Relaxed structures from a DFT study of the gas-phase protolysis NbCp(CO)4 + HI → NbI(CO)4 + CpH

They can include metastable forms and fragments. Learned potentials proposed many of the starting structures.

A free molecule (4 C, 1 I, 1 Nb and 4 O atoms, singlet), relaxed in ωB97X-D3(BJ):
10
pbc="F F F"
Nb -0.283 0.759 0.419
C 1.139 -0.531 1.192
O 1.927 -1.229 1.642
C -0.983 0.116 -1.419
O -1.385 -0.219 -2.436
C 1.314 0.685 -0.894
O 2.201 0.671 -1.617
C -1.159 -1.099 0.67
O -1.661 -2.115 0.825
I -1.109 2.96 1.618

The products' complex (9 C, 6 H, 1 I, 1 Nb and 4 O atoms, singlet), relaxed in ωB97X-D3(BJ):
21
pbc="F F F"
Nb 0.765 0.09 -0.271
C -1.287 -0.858 -0.602
H -1.427 -1.721 -1.252
C -1.427 0.532 -0.994
H -1.541 0.901 -2.013
C -1.344 1.311 0.16
H -1.369 2.401 0.151
C -1.693 0.446 1.36
H -2.793 0.391 1.503
C -1.121 -0.854 0.821
H -1.122 -1.776 1.406
C 2.974 -0.179 -0.306
O 4.095 -0.334 -0.331
C 1.123 0.748 1.735
O 1.346 1.099 2.794
C 0.859 -0.198 -2.405
O 0.918 -0.345 -3.532
C 1.152 -1.957 0.097
O 1.314 -3.067 0.313
I 1.838 2.592 -0.944
H -1.259 0.779 2.311
